DFT results

1. gaseous Ni(CO)3(SMe2)⁻, doublet, in loosely held pieces, anion of: tricarbonyl(dimethyl sulfide)nickel: ωB97X-D3(BJ) zero-point energy 2.723 eV
2. a free-standing (110) film of 6 cation layers cut from tetragonal (P42/nmc) ZrO2, indexed on a 3.6 × 3.6 × 5.2 Å cell, with 2 NH3 taken up on each face per 26 Å² cell: PBEsol on r²SCAN+rVV10 geometries (remark: not checked against measurements) energy of the crystal that it was cut from relative to the bulk monoclinic (P21/c) phase 78.7 meV per cation
3. diamond cubic silicon, C-Pt pair (C_Si–Pt_Si), charge -1, spin 1/2, about Cs symmetry, nucleus: Si with 4 Si at 2.35 to 2.37 Å, 3.8 Å from the atom with the most spin, mean of 2 alike: HSE06 net spin on the atom (in its Voronoi cell) 0.039 electrons, net s spin on the atom (in its PAW sphere) 0.004 electrons, net p spin on the atom (in its PAW sphere) 0.010 electrons, net d spin on the atom (in its PAW sphere) 0.002 electrons
4. clean molybdenum (110) surface, 1,3-diisopropylimidazol-2-ylidene adsorbed, 1.12 nm² cell: r²SCAN+rVV10 shortest distance from the molecule's C to the surface's Mo 2.13 Å, shortest distance from the molecule's N to the surface's Mo 2.11 Å, elongation of the molecule's most stretched C-N bond on adsorption 8 %, net Bader charge of the adsorbed molecule -1.19 e